DFT results

At the HSE level, the (101) surface of Ca2MgCu4 (space group I4/mcm) (6.0 Å film) (remark: doubtful: it includes the strain energy of another functional's geometry) shows a γ_surf of 0.80 J/m2.
At the BLYP level, the (110) facet of NiCr4V5 (space group P4/mmm) (thickness t = 6.1 Å) (remark: doubtful: it includes the strain energy of another functional's geometry) shows a γ_surf of 2.34 J/m2.